Task: estimate the DFT (PBEsol) result for the (110) face of ZrNiBi (F-43m) (thickness t = 4.4 Å).
Answer: electronic density of states near the Fermi level (within about 0.2 eV) 1.695 states/eV per atom

Task: estimate the SevenNet-0 (machine-learned potential) result for La<sub>2</sub>Pd<sub>6</sub>B (P-3m1).
Answer: min. optical phonon freq. at Γ (imag. as negative) 47.58 1/cm

Task: estimate the DFT (LDA) result for the (100) face of CaPt<sub>2</sub>Ga<sub>2</sub> (I4/mmm) (thickness t = 8.2 Å).
Answer: E<sub>vac</sub> − E<sub>F</sub> 4.1 eV

Task: estimate the PET-OMat-S (machine-learned potential) result for Ta<sub>7</sub>Ir<sub>6</sub> (R-3m) (remark: without LO-TO splitting).
Answer: highest optical phonon frequency at Γ 260 1/cm

Task: estimate the hybrid DFT (HSE06) result for a neutral Tl vacancy in YTlSeTe (R3m) (28-atom cell).
Answer: computed maximum bandgap in the neighbourhood of the Fermi energy 1.675 eV and computed energy gap between occupied and unoccupied states 0.000 eV

Q: What does DFT (r2SCAN) give for a neutral Zn-site vacancy in Rh<sub>3</sub>Zn (I4/mmm) (32-atom simulation cell, Zn-rich chemical potentials)?
A: The formation energy is 2.5 eV.

Q: What does DFT (LDA) give for Se substituting for Br in CuAs7PS7Br (P21/c) (1 in 4) (remark: doubtful)?
A: The total spin magnetic moment of the cell is 0.425 μB and the maximum atom-resolved spin moment is 0.089 μB.

Task: estimate the HSEsol result for the (100) surface of SrPd2Sb2 (P4/nmm) (11.6 Å film) (remark: doubtful: it includes the strain energy of another functional's geometry).
Answer: γ<sub>surf</sub> 0.8 J m⁻²

Task: estimate the DFT (r2SCAN) result for MgGa<sub>2</sub>Al<sub>2</sub> (I4/mmm).
Answer: a-axis lattice constant 4.105 Å, unit cell dimension c 11.03 Å, volumetric mass density 3.890 g cm⁻³, mean NN distance 2.616 Å and shortest nearest-neighbor distance 2.392 Å

Q: What does SevenNet-l3i5 (machine-learned potential) give for the (11-20) surface of Y4PdCu2Zn (R-3m) (9.8 Å film)?
A: The γ<sub>surf</sub> is 0.7 J m⁻².

Task: estimate the DFT (PBEsol) result for the (100) surface of Li2BaGeO4 (I-42m) (8.1 Å film).
Answer: γ<sub>surf</sub> 0.9 J m⁻²

Task: estimate the DFT (r2SCAN) result for Ti incorporated on the vanadium sublattice in Ag<sub>3</sub>VSe<sub>4</sub> (Pmn2<sub>1</sub>) (1/4 substitution).
Answer: a-axis lattice constant 8.043 Å, b 7.153 Å, unit cell dimension c 7.048 Å, average distance from the impurity site to the 4 nearest atoms 2.398 Å and volumetric strain based on volume per atom 0.214 %

Q: What does DFT (PBEsol) give for Hf<sub>5</sub>ZrRu<sub>6</sub> (Cmmm)?
A: The Debye temperature from elastic constants is 358.6 K.

Task: estimate the optB88-vdW result for the (10-10) face of Rb<sub>2</sub>AuCl (R-3m) (thickness t = 6.8 Å).
Answer: electron affinity χ 3.4 eV

Q: What does MS1 give for YRh<sub>2</sub>As<sub>2</sub> (P4/nmm) (remark: doubtful: it includes the strain energy of another functional's geometry)?
A: The formation energy per atom is -1.0 eV per atom.

Task: estimate the MACE-MPA-0 (machine-learned potential) result for Co substituting for Ni (5-fold site) in La2Ni3ZnSi4 (C222) (1 in 9).
Answer: substitution energy 0.3 eV

Task: estimate the DFT (PBEsol) result for the (11-20) face of ordered In<sub>0.5</sub>Al<sub>0.5</sub>Te (R3m) (thickness t = 10.1 Å).
Answer: electron affinity χ 4.4 eV

Q: What does DFT (r2SCAN) give for Zn2SnSiN4 (I-4)?
A: The a-axis lattice constant is 4.589 Å and the unit cell dimension c is 8.936 Å.

Task: estimate the DFT (PBEsol) result for ZrSc<sub>3</sub>Co<sub>8</sub>Al<sub>4</sub> (Pm-3m) (remark: doubtful).
Answer: net magnetic moment μ 0.1 μB per atom

Task: estimate the TM result for Ge substituting for Bi in rhombohedral Bi (R-3m) (1 in 32) (remark: doubtful: it includes the strain energy of another functional's geometry).
Answer: substitution energy 0.7 eV

Q: What does DFT (r2SCAN) give for Sc<sub>6</sub>Co<sub>3</sub>As<sub>2</sub>P (C2)?
A: The electronic density of states near the Fermi level (within about 0.4 eV) is 0.675 states/eV per atom, the modulus of rigidity (Hill average) is 59.97 GPa, the Hill Young's modulus E<sub>H</sub> is 152.7 GPa, the Sc<sub>2</sub>CoAs–Sc<sub>2</sub>CoP mixing energy (Amm2 endmembers as reference) is 2.459 meV/atom, the Poisson's ratio (Voigt–Reuss–Hill average) is 0.273 and the longitudinal sound speed in the polycrystalline material is 6.141 km s⁻¹.

Q: What does DFT (PBEsol) give for In incorporated on the Mg sublattice in Ba<sub>2</sub>SrMg (P4/mmm) (1/8 substitution)?
A: The substitution energy is -0.9 eV.

Task: estimate the DD-r2SCANH result for Ba<sub>2</sub>SrHf<sub>2</sub>O<sub>7</sub> (I4/mmm).
Answer: computed maximum bandgap in the neighbourhood of the Fermi energy 6.113 eV and computed energy gap between occupied and unoccupied states 6.113 eV

Task: estimate the DFT (PBEsol) result for HfZrGa2 (I-4m2).
Answer: electronic density of states near the Fermi level (within about 0.2 eV) 0.519 states/eV per atom, modulus of rigidity (Hill average) 82.25 GPa, Hill Young's modulus E<sub>H</sub> 203.6 GPa, C<sub>11</sub> 208.9 GPa, C<sub>12</sub> 97.58 GPa and C<sub>13</sub> 66.85 GPa

Task: estimate the PET-OMAD-S (machine-learned potential) result for TaAu<sub>5</sub> (Amm2).
Answer: formation energy per atom 0.0 eV per atom

Task: estimate the r2SCAN+rVV10 result for Mn2PtCu (F222) (remark: not the ground state).
Answer: electronic density of states near the Fermi level (within about 0.4 eV) 0.423 states/eV per atom, spin polarization near the Fermi level -29.48 % and maximum atom-resolved spin moment 4.040 μB

Q: What does DFT (r2SCAN) give for a neutral Cl-site vacancy (next to 3 Cd) in a sheet of MgCd<sub>2</sub>Cl<sub>6</sub> (simulation box of 27 atoms) (remark: doubtful)?
A: The electron affinity χ is 4.8 eV.

Q: What does MS0 give for La<sub>6</sub>AlCrO<sub>2</sub> (Fm-3m)?
A: The computed bandgap energy is 0.0 eV.

Q: What does DFT (r2SCAN) give for Co incorporated on the Fe sublattice (site 1 of 2) in double hexagonal close-packed FeH (dopant: Co, 25%)?
A: The electronic density of states near the Fermi level (within about 0.4 eV) is 0.387 states/eV per atom, the spin polarization near the Fermi level is -55.05 %, the total spin magnetic moment of the cell is 8.913 μB and the maximum atom-resolved spin moment is 2.641 μB.

Q: What does vdW-DF-cx give for the (100) face of ordered Mg<sub>0.5</sub>Zn<sub>0.5</sub>Se (Pmn2<sub>1</sub>) (thickness t = 10.2 Å)?
A: The electron affinity χ is 3.5 eV.

Task: estimate the DFT (PBEsol) result for NbW<sub>3</sub>Mo<sub>2</sub> (P4/mmm) (remark: without LO-TO splitting).
Answer: highest optical phonon frequency at Γ 263 1/cm

Q: What does hybrid DFT (HSE06) give for a neutral Ge-site vacancy (next to 4 Si) in Ge<sub>3</sub>Si<sub>2</sub>C (I-4m2) (simulation box of 54 atoms)?
A: The electronic density of states near the Fermi level (within about 0.4 eV) is 0.065 states/eV per atom.